According to harmonic transition-state theory on RPBE//rev-vdW-DF2, the reaction AlH(hfac)* → Al(hfac)* + H* on Al/Cu-terminated η2-CuAl(001) (axes b < c < a) (hfac: hexafluoroacetylacetonate) has a log10(k$_{1}$/s⁻¹), forward step, T = 200 °C of 1.6, a log10(k$_{1}$/s⁻¹), forward step, T = 300 °C of 3.7, a log10(k$_{1}$/s⁻¹), forward step, T = 400 °C of 5.1 and a log10 of the reverse reaction rate per site in s⁻¹ at unit coverages and 300 °C of 7.7.
At the r2SCAN molecular dynamics level, one impact of a neutral 50 eV Ar atom on Mo(110), with half a layer of O in threefold hollows (2×1) (incident at 55° from the normal, on a line that passes 1.28 Å from O 1.1 Å above the top and 1.56 Å from Mo at the top, slab at 0 K, depths below the host's highest atom, negative above it) (remark: one trajectory, not a mean) shows a change in potential energy ΔU at t = 145.4 fs of 11.82 eV and a change in potential energy ΔU at t = 350.6 fs of 8.43 eV.